DFT results

Compound; Space group; System; Method; Result
IrRh2Co9; P-62m; biaxial ε∥ = +0.75%, (0001) plane; PBE; "lattice parameter a 4.536 Å; c 8.155 Å; ρ 10.61 g/cc; mean NN distance 2.502 Å; smallest first-neighbour distance of rhodium 2.610 Å; largest Rh–ligand distance in the first coordination shell 2.619 Å"
Nb2WMoS8; Cm; -1.2% biaxial strain in the (100) plane; PBE+D3(BJ); "lattice parameter a 11.91 Å; lattice parameter b 3.193 Å; c 11.09 Å; ρ 5.757 g/cc; mean NN distance 2.410 Å; smallest first-neighbour distance of molybdenum 2.402 Å"